DFT results

Ca5Al2Si2N8 [Pbcn] / DFT (r2SCAN) / average second-order on-site IFC of Ca atoms: 125 N/m / average second-order on-site IFC of Al atoms: 360 N/m / average second-order on-site IFC of Si atoms: 543 N/m / average second-order on-site IFC of N atoms: 275 N/m
VAs2O7 [P2_1] / r2SCAN+U / average second-order on-site IFC of V atoms: 367 N/m / average second-order on-site IFC of As atoms: 742 N/m / average second-order on-site IFC of O atoms: 278 N/m
half-Heusler GdPdBi / r2SCAN+rVV10 / average second-order on-site IFC of Gd atoms: 119 N/m / average second-order on-site IFC of Pd atoms: 86 N/m / average second-order on-site IFC of Bi atoms: 120 N/m
Co3Cr4(PO4)6 [P-1] / r2SCAN+U / average second-order on-site IFC of Co atoms: 170 N/m / average second-order on-site IFC of Cr atoms: 368 N/m / average second-order on-site IFC of P atoms: 990 N/m / average second-order on-site IFC of O atoms: 363 N/m
LaNiSi [I4_1md] / DFT (r2SCAN) / average second-order on-site IFC of La atoms: 87 N/m / average second-order on-site IFC of Ni atoms: 81 N/m / average second-order on-site IFC of Si atoms: 110 N/m
chalcopyrite CuGaS2 / DFT (r2SCAN) / average second-order on-site IFC of Cu atoms: 66 N/m / average second-order on-site IFC of Ga atoms: 177 N/m / average second-order on-site IFC of S atoms: 168 N/m
reedmergnerite (NaSi3BO8) / DFT (r2SCAN) / average second-order on-site IFC of Na atoms: 45 N/m / average second-order on-site IFC of Si atoms: 780 N/m / average second-order on-site IFC of B atoms: 484 N/m / average second-order on-site IFC of O atoms: 402 N/m
NaAlSe2 [I4/mcm] / DFT (r2SCAN) / average second-order on-site IFC of Na atoms: 17 N/m / average second-order on-site IFC of Al atoms: 170 N/m / average second-order on-site IFC of Se atoms: 117 N/m